DFT results

r2SCAN meta-GGA gives an O atom (neighbours In at 2.06 Å (which has 4 O), In at 2.09 Å (6 O), Zn at 2.14 Å (5 O); 3.47 Å from the defect) at an O vacancy holding one H (charge 0; as H on metal; the missing O was bonded to 1 In, 1 Ga and 1 Zn; nearest metals Zn at 1.7 Å, In at 2.1 Å, Ga at 2.5 Å, Zn at 3.2 Å and Zn at 3.5 Å) in a-InGaZnO4 cooled at a rate of 270 × 10¹² K/s (remark: not checked against measurements; a learned potential made the glass; this form is never the stable one in HSE06) an isotropic hyperfine interaction constant of the ¹⁷O nucleus of -64.0 MHz, a principal ¹⁷O HFCC (smallest in magnitude) of -41.0 MHz, an oxygen-17 principal hyperfine parameter A of intermediate magnitude of -42.0 MHz and a largest-magnitude principal value of the ¹⁷O hyperfine tensor of -108 MHz.